[DFT (r2SCAN)] ordered Cd0.2Mg0.8S0.8Se0.2 (I-4m2, tetragonal), (110) plane strained biaxially by -4.5%: strain-induced change in total energy = 18.11 meV/atom, average in-plane stress (tensile positive) = -2.857 GPa
[SG4] Ga6AlAsSb6 (Imm2, orthorhombic), uniaxially strained by -0.5% along [100]: strain-induced change in total energy = 0.206 meV/atom, tension-positive uniaxial stress = -0.424 GPa
[PET-OMAD-S (machine-learned potential)] LuTi2Ga4 (I4/mmm, tetragonal), uniaxially strained by +2.4% along [001]: strain-induced change in total energy = 2.738 meV/atom, tension-positive uniaxial stress = 2.248 GPa
[MACE-MPA-0 (machine-learned potential)] AuGeTe4 (C2/m), -2.4% biaxial strain in the (010) plane: strain-induced change in total energy = 3.822 meV/atom, average in-plane stress (tensile positive) = -0.721 GPa
[DFT (PBEsol)] ordered Ga0.5Al1.5PBi (R3m, rhombohedral), +1.5% equibiaxial strain in (0001), other strain components zero: strain-induced change in total energy = 4.751 meV/atom, average in-plane stress (tensile positive) = 1.911 GPa
[DFT (LDA)] GaBiO4 (Cmmm, orthorhombic), shear strain of +6.75% between the [100] and [001] directions: strain-induced change in total energy = 12.20 meV/atom, shear stress = 5.006 GPa
[DFT (r2SCAN)] ordered Sc0.25Ga0.25Al0.5N (P3m1, trigonal), uniaxially strained by -0.5% along [0001]: strain-induced change in total energy = 0.238 meV/atom, tension-positive uniaxial stress = -1.302 GPa
[CHGNet 0.3.0 (machine-learned potential)] wurtzite InP, -2.4% equibiaxial strain in (11-20), other strain components zero: strain-induced change in total energy = 7.996 meV/atom, average in-plane stress (tensile positive) = -2.228 GPa
[PET-OMAD-S+D3(BJ) (machine-learned potential)] SrTa2O6 (C2/m, monoclinic), shear strain of +2.4% between the [100] and [010] directions: strain-induced change in total energy = 1.098 meV/atom, shear stress = 1.028 GPa
[DFT (PBEsol)] chalcopyrite CuGaTe2, +1.5% strain along [001], no Poisson relaxation: strain-induced change in total energy = 1.462 meV/atom, tension-positive uniaxial stress = 1.159 GPa
[MACE-MPA-0 (machine-learned potential)] ordered LiTlS0.5Te1.5 (C2, monoclinic), (001) plane strained biaxially by +1%: strain-induced change in total energy = 0.646 meV/atom, average in-plane stress (tensile positive) = 0.325 GPa
[DFT (PBEsol)] SnSi5 (P3m1), -1.5% biaxial strain in the (0001) plane: strain-induced change in total energy = 5.574 meV/atom, average in-plane stress (tensile positive) = -2.728 GPa